Calculated properties

1. Mo4 Os4 Ta5 V3 in P-43m: SevenNet-l3i5 (machine-learned potential) transverse wave speed cT in a polycrystalline solid 1.763 km s⁻¹, Debye characteristic temperature from elastic data 237.7 K
2. Cu4 Mo1 Pt6 W1 in I4/mmm: EAM (force field) transverse wave speed cT in a polycrystalline solid 1.698 km s⁻¹, Debye characteristic temperature from elastic data 237.1 K